Simulation summary

Within DFT (PBEsol), La on Ru's site in a stack of amorphous SiO2 between Ru(0001) electrodes with 1.1 more O per nm² (1.2 Å from the electrode's outer plane at interface 1, at a site bonded to 1 O + 9 Ru, 10.5×10¹³ per cm²) (remark: one site in one model; the defect moves or rebonds away from this site; another form of the defect shifts it differently; only its sign was checked against measurements) is found to have a change in the barrier to electrons at the gate electrode (positive when the effective work function goes up) of -0.66 eV.

O_N in the TiN(111)/m-HfO₂(001)/TiN(111) stack (at interface 1, 0.8 Å from the electrode's outer plane, bonded to 6 Ti, 6.3×10¹³ per cm²) was studied in r2SCAN meta-GGA (remark: one site in one model; the defect moves or rebonds away from this site; only its sign was checked against measurements), where its change in the barrier to electrons at the gate electrode (positive when the effective work function goes up) equals 0.08 eV.